Calculated properties

## Cu (copper) (Fm-3m)
OFR2 results
cell length a: 3.557 Å
experiment: a = 3.615 Å (fcc)

## tetragonal spinel LiZnNbO4 (P4322)
DFT-PBEsol results
cell length a: 6.060 Å
length of lattice vector c: 8.342 Å
experiment: a = 6.098 Å (tetragonally distorted spinel)